We ran PET-OMat-S (machine-learned potential) on the neutral Al self-interstitial in Al3As5Ga3P in P1 (24-atom cell, from the pure elements) and found that its formation enthalpy is 2.19 eV.
We ran r2SCAN+D3(BJ) on In substituting for Hf in Hf2ZrTiSe8 in C2/m (1 in 8) and found that its substitution energy E_sub is 3.67 eV.
When the (110) surface plane of TiPd intermetallic in P4/mmm (3.9 Å film) is calculated with HSE06, the N(E) within ~0.2 eV of E_F is 0.920 states/eV per atom.
We ran PBEsol on the (010) surface plane of MgCd2S3 (magnesium cadmium sulfide) in Cmc21 (7.1 Å film) and found that its conduction band minimum below the vacuum level is 4.06 eV.
When BaPdRhCd intermetallic in Pmn21 is calculated with PBEsol, the V/N is 24.7 A^3/atom.
When the (100) surface of MgRh2Zn2 in P4/mbm (3.4 Å film) is calculated with r2SCAN+SOC, the E_surf is 1.42 J m-2.
When the (100) surface plane of CrPtNi3 intermetallic in C2/m (6.3 Å film) is calculated with r2SCAN, the E_vac − E_F is 4.47 eV.
We ran HSE06 on a neutral O vacancy (site 2 of 3) in Ruddlesden-Popper Al2Gd2O7Sr (48-atom cell) and found that its calculated largest E_g near the Fermi energy is 3.140 eV, its calculated electronic gap between occupied and empty levels is 1.727 eV, its net μ_spin per cell is 56 μB and its maximum local spin moment is 6.965 μB.
We ran PBEsol on a neutral Cd vacancy (site 1 of 4) in Cd4Zn2S5Te in Cm (24-atom cell) (remark: doubtful: it relaxed to a cell whose proportions differ from the given one's by over 8%) and found that its net μ_spin per cell is 0.805 μB and its maximum local spin moment is 0.129 μB.
When calcium nitride hydride in Fd-3m is calculated with HSE06, the calculated bandgap energy is 2.47 eV.
We ran HSE06 on the (110) surface plane of Ta5Pd intermetallic in P4/mmm (7.0 Å film) and found that its E_vac − E_F is 4.63 eV.
We ran LDA+U on Gd2Au2Sn intermetallic in P4/mbm and found that its total magnetic moment per atom is 2.89 μ_B/atom.
When P replacing N in As3In4N in P-4m2 (1 in 4) is calculated with r2SCAN+D3(BJ)-ATM, the substitution energy E_sub is -1.56 eV.
When a (010)-oriented film of CaAuZn2 intermetallic (about 10 Å thick (on the ordered crystal's own axes), with Sr for the outermost Ca) is calculated with r2SCAN, the calculated bandgap energy is 0.00 eV.
We ran PET-OMat-S (machine-learned potential) on CaGe2S8Sr3 in C2 and found that its polycrystalline transverse sound velocity is 2.540 km s⁻¹ and its elastic Debye temperature θ_D is 279.2 K.
When Ag replacing In in wurtzite indium phosphide in P63mc (1 in 24) is calculated with r2SCAN, the a is 4.159 Å, the unit cell dimension c is 6.837 Å, the average distance from the dopant site to its 4 nearest neighbors is 2.478 Å and the lattice volume change on a per-atom basis is -0.551 %.